Calculated properties

cubic Ge in Fd-3m, brittle cleavage along a (100) sheet of Si solutes occupying Ge lattice sites, Γ_Si = 1.55 nm⁻² (1 per 4 primitive 2D cells), cell charge q = 0, cleaved between atomic planes spaced by 1.42 Å / PBEsol on rescaled r2SCAN geometries (remark: not checked against measurements; may be of another magnetic state; the clean faces are a reconstruction, which may need heat to form) / segregation energy per Si atom from the bulk to the relaxed fracture surface (negative for an embrittler): 0.21 eV / relative change in relaxed work of separation with respect to the pure crystal: 2.8 % / relaxed cleavage energy (sum over both faces): 1.989 J/m²